Calculated properties

Sc2RuIr, slab model of the (110) surface, thickness ≈ 9 Å, Pt substituted for the outermost Ir
functional: PBEsol
work function: 4.23 eV

LaSnO, slab model of the (100) surface, around 10 Å in thickness, indices relative to the ordered structure's axes
functional: PBEsol+U
work function: 2.83 eV

hexagonal TiMnGaC (10-10) (P63mc), 5.1 Å thick film
functional: PBEsol
work function: 4.33 eV

cubic MnFe2Ga (110) (Fm-3m), 6.0 Å thick film
functional: HSE06
remark: not the ground state; doubtful
work function: 4.54 eV

hexagonal W2MoCrN4 (11-20) (P-6m2), 4.2 Å thick film
functional: r2SCAN+rVV10
work function: 4.17 eV

cubic PtSbTe (001) (P213), 9.8 Å thick film
functional: PBEsol
work function: 4.53 eV

tetragonal AgSn5Sb4 (100) (I4/mmm), 6.0 Å thick film
functional: PBEsol
work function: 4.25 eV

tetragonal ordered Mg0.5Zn0.5Sc (110) (P4/mmm), 4.7 Å thick film
functional: HSE06
work function: 3.51 eV

orthorhombic W2Mo (001) (Cmcm), 11.1 Å thick film
functional: vdW-DF2
work function: 4.92 eV

trigonal CoAuCuSn3 (10-10) (P-3m1), 3.5 Å thick film
functional: LDA
work function: 4.66 eV

tetragonal Ca2PtAu (110) (P4/mmm), 9.9 Å thick film
functional: HSE06
work function: 2.85 eV

orthorhombic Yb3Co (100) (Pnma), 7.1 Å thick film
functional: r2SCAN
work function: 2.59 eV

Mg5Cu, (10-10) film, about 9 Å thick ({11-20} on the underlying hexagonal axes), with In for the outermost Mg
functional: optB88-vdW
work function: 4.05 eV

WIr, (110) film, about 8 Å thick ({100} on the underlying cubic axes), with Ni for the outermost Ir
functional: HSE06
work function: 4.09 eV

HfSnS2Te2 (P2/m), sheet, 1 layer
functional: r2SCAN+rVV10
remark: doubtful
work function: 5.47 eV

tetragonal RuRh4Pt4 (100) (I4/mmm), 16.3 Å thick film
functional: r2SCAN+SOC
work function: 4.79 eV

tetragonal AuAg2In (100) (I4/mmm), 6.1 Å thick film
functional: r2SCAN
remark: doubtful
work function: 4.38 eV

rhombohedral Nb2V3Mo2 (0001) (R-3m), 12.5 Å thick film
functional: SOGGA
work function: 3.89 eV

rhombohedral SrIrZn2 (11-20) (R-3m), 8.6 Å thick film
functional: r2SCAN
work function: 3.72 eV

monoclinic Pd2AuAg2In2 (100) (C2/m), 9.1 Å thick film
functional: HSE06
work function: 4.02 eV

MgTiAu4 (P4/mmm), (110) surface, 7.2 Å film
functional: r2SCAN
work function: 4.44 eV

PtNi2CuAl4 (P4mm), (110) surface, 4.1 Å film
functional: HSE06
work function: 4.78 eV

Bi3Te4 (R-3m), sheet, 2 layers
functional: rVV10
work function: 4.52 eV

In (P4132), (001) surface, 4.0 Å film
functional: HSE06
work function: 4.13 eV
observed: In (I4/mmm): work function = 4.09 eV (polycrystal, photoelectric effect)

tetragonal BaCaPt (100) (P4/nmm), 11.8 Å thick film
functional: r2SCAN+rVV10
work function: 2.72 eV

orthorhombic Y3ZnN (100) (Cmcm), 3.5 Å thick film
functional: PBEsol
work function: 2.84 eV

orthorhombic AlBiO4 (100) (Cmmm), 13.0 Å thick film
functional: r2SCAN+D3(BJ)-ATM
work function: 7.36 eV

hexagonal CuAuO2 (10-10) (P63/mmc), 7.7 Å thick film
functional: r2SCAN
work function: 6.01 eV

Hf2Au3Cu, (110) film, about 7 Å thick, with Hg for the outermost Au
functional: PBEsol
work function: 4.40 eV

PtAl2, slab model of the (311) surface, thickness ≈ 7 Å, In substituted for the outermost Al
functional: HSE06
work function: 4.34 eV

orthorhombic ScZrZn2 (010) (Cmcm), 4.7 Å thick film
functional: r2SCAN
work function: 3.45 eV

monoclinic TaNi5 (100) (C2/m), 3.8 Å thick film
functional: HSE12s
work function: 4.42 eV